Computed values

compound, space group, system, theory, remark, result
monoclinic Br₄CaLi₂, C2/m, -, r2SCAN+rVV10, -, specific heat c_v at 298 K 0.437 kJ/(kg K)
cubic AuBa₂O₆Y, Fm3̄m, -, r²SCAN, -, mean vibrational wavenumber of the Ba sublattice 98 cm^-1; mean vibrational wavenumber of the Y sublattice 208 cm^-1; mean vibrational wavenumber of the Au sublattice 211 cm^-1; mean vibrational wavenumber of the O sublattice 386 cm^-1
orthorhombic HfNiSi, Pnma, -, r2SCAN with spin–orbit coupling, "The undoped crystal's own electrons and holes change the coefficient by 10 μV/K or more up to 10²⁰ per cm³ at 300 K, up to 10²¹ at 600 K and up to 10²¹ at 900 K, and the second set's often at heavier doping and lower temperature too. Those values, of which some even have their sign reversed, hang on the overlap, and on giving electrons and holes the same relaxation time. HSE06 gives these bands no gap", intrinsic carrier concentration at 300 K 1.9e+20 cm^-3; intrinsic carrier concentration at 600 K 3.7e+20 cm^-3; intrinsic carrier concentration at 900 K 6.8e+20 cm^-3
monoclinic Ca₂MgO₆Sb, P2₁/c, -, r²SCAN, -, Ca RMS displacement per axis at 298 K 0.090 angstrom; Mg RMS displacement per axis at 298 K 0.077 angstrom; Sb RMS displacement per axis at 298 K 0.067 angstrom; O RMS displacement per axis at 298 K 0.092 angstrom
triclinic CuHo₂O₁₄S₂Te₂, P1̄, calculated at 300 K, r²SCAN, -, lattice thermal conductivity along the a axis 2.7 W/m-K; lattice thermal conductivity along the b axis 1.8 W/m-K; c-axis phonon thermal conductivity k_ph 1.9 W/m-K
orthorhombic GeRhTa, Pnma, -, HSE06 with spin–orbit coupling, -, "σ_c/τ (undoped, 300 K) 30 ×10¹⁸ per Ω m s; σ_c/τ (undoped, 600 K) 31 ×10¹⁸ per Ω m s; σ_c/τ (undoped, 900 K) 34 ×10¹⁸ per Ω m s"
melilite-type Ba₂Ge₂MgO₇, -, -, r²SCAN, -, Ba RMS displacement per axis at 298 K 0.092 angstrom; Mg RMS displacement per axis at 298 K 0.084 angstrom; Ge RMS displacement per axis at 298 K 0.076 angstrom; O RMS displacement per axis at 298 K 0.102 angstrom
La3BiO7, Cmcm, -, r²SCAN, without LO-TO splitting, maximum zone-center phonon frequency (no LO-TO splitting) 649 cm^-1
1T-S₂Ti, -, holes, HSE06 with spin–orbit coupling, -, 300 K Seebeck coefficient when doped to 1e+18 carriers per cubic centimeter 417 μV K⁻¹; 300 K Seebeck coefficient when doped to 1e+19 carriers per cubic centimeter 232 μV K⁻¹; 300 K Seebeck coefficient when doped to 1e+20 carriers per cubic centimeter 106 μV K⁻¹; 300 K Seebeck coefficient when doped to 1e+21 carriers per cubic centimeter 42 μV K⁻¹
CdGaSbTe, R3m, electrons, HSE06 with spin–orbit coupling, -, 900 K Seebeck coefficient when doped to 1e+18 carriers per cubic centimeter -242 μV K⁻¹; 900 K Seebeck coefficient when doped to 1e+19 carriers per cubic centimeter -146 μV K⁻¹
orthorhombic GaMgS₄Y, Imma, -, r²SCAN, without LO-TO splitting, maximum zone-center phonon frequency (no LO-TO splitting) 370 cm^-1
Cu2HgSiSe4, Pmn21, -, r²SCAN, -, rms displacement of Cu along the a axis at 298 K 0.135 angstrom; rms displacement u_rms of Cu along [010] at T = 298 K 0.143 angstrom; u_rms of Cu along c at 298 K 0.131 angstrom; rms displacement of Hg along the a axis at 298 K 0.168 angstrom; rms displacement u_rms of Hg along [010] at T = 298 K 0.155 angstrom; u_rms of Hg along c at 298 K 0.139 angstrom